[r2SCAN on r2SCAN+rVV10 geometries] α-cristobalite SiO₂ (101) with silanol number α_OH = 4.9 nm⁻² (single silanols), Si atom (in a molecule with no bond to the surface; bonded to 3 H and N) of intact adsorbed SiH3(NEt2), adsorbed at an areal density of 0.61/nm²: Bader charge of Si (ground state) = 2.71 e, Bader charge of Si (with the core hole, counting its charge) = 2.05 e, adsorbate's gain of Bader electrons with the core hole (which overstates the charge transfer) = 0.06